DFT results

crystal & symmetry & theory & result \\
\hline
CdSeO3 (cadmium selenite) & Pnma, orthorhombic & r²SCAN & Pugh ratio (K/G) 2.62; P-wave velocity V_P 4.67 km s⁻¹; shear wave velocity 2.35 km s⁻¹; average speed of sound 2.63 km s⁻¹; Debye temperature θ_D 328 K; minimal lattice thermal conductivity (k_min) 0.91 W/mK \\
Ba2RuRhSi2 & P-4m2, tetragonal & r²SCAN+rVV10 & volume per atom 28 Å^3/atom \\